We ran DFT (LDA) on Mn13Co2 (C2/m) (at 7.5 GPa) and found that its magnetic moment per atom is 0.0 μ_B/atom.

When Rb3NbO8 (I-42m, #121) (with the lattice vectors of K3NbO8) is calculated with DFT-r2SCAN, the static εr is 7.

We ran r2SCANh on SrAgAsS4 (I-4, #82) and found that its calculated energy band gap is 2.9 eV.

When Ni3AgSn2Sb (Cm, #8) (biaxially strained by -1.5% in the (100) plane) is calculated with r2SCAN+rVV10, the V/N is 17 Å³/atom.

When NbMoRuIr (F-43m, #216) is calculated with WC (remark: doubtful: the smearing may have much effect on the result), the magnetic moment per atom is 0.0 μ_B/atom.

We ran DFT-PBEsol on BaLaNO (R3m, #160) (ε_biax = -2.4% in the (0001) plane, all other strains zero) and found that its calculated minimum direct band gap is 0.605 eV.

We ran DFT-r2SCAN on Cu4Hg2SiGeS4Se4 (P1) (-2.4% biaxial strain in the (010) plane, other dimensions held) and found that its mean biaxial stress (tension positive) is -4.422 GPa.

We ran MACE-MPA-0 (machine-learned potential) on rock-salt ScN (Fm-3m) (+1% biaxial strain in the (001) plane) and found that its strain energy per atom is 2.964 meV/atom and its mean biaxial stress (tension positive) is 4.016 GPa.